DFT results

Within r²SCAN+rVV10, the removal of one surface atom as SiF2(g) on F/Si(111), coverage 19.5 F nm⁻², adsorbed on the clean 2×2 adatom/rest-atom reconstruction (surface area of 1.53 nm² per cell) (remark: not checked against measurements; a rebuilt layer, which a real surface needn't reach; an upper bound) is found to have a removal energy of the most easily removed site found, with surface species providing any ligands of 2.36 eV.
Within HSE06//r²SCAN+rVV10, the removal of one surface atom as CBr4(g) on H-capped 4H-SiC(0001) with 12.2 H per nm² swapped for Br (one H on every top Si before exchange) (surface area of 0.98 nm² per cell) (remark: not checked against measurements; a rebuilt layer, which a real surface needn't reach; an upper bound; on the hexagonally stacked one of this polytype's two terraces) is found to have a removal energy of the most easily removed site found, with surface species providing any ligands of 4.36 eV.